DFT results

Formula; Space group; System; Method; Remark; Work function Φ [eV]
(010)-oriented MgYRu surface; Cmcm, orthorhombic; 13.6 Å thick; GGA-PBEsol; -; 3.40
(001)-oriented Fe2CoPt surface; Cmcm, orthorhombic; 6.1 Å thick; WC; -; 4.75
(11-20)-oriented RuPdSi4 surface; R-3m, rhombohedral; 8.1 Å thick; revPBE; -; 4.52
(110)-oriented MoRu surface; Pm-3m, cubic; 13.2 Å thick; GGA-PBE; -; 4.70
(11-20)-oriented NiFe surface; P-6m2, hexagonal; 6.3 Å thick; GGA-PBE; -; 4.25
rock-salt MnO; Fm-3m; (001) surface, 8.9 Å film; GGA-PBE; not the ground state; 3.15
NiSi; -; (010)-oriented film, thickness ~8 Å, Pd replacing the outermost Ni atoms; GGA-PBEsol; -; 4.87
YCl; R-3m; sheet, 2 layers; DFT-LDA; -; 5.03